Calculations on NaZr₃O₂N₂ (space group R-3m, #166) with r²SCAN yield an incompressibility of 158 GPa.
With r²SCAN, we obtain for PdSi9 (space group I-4m2) a calculated E_gap of 0.00 eV.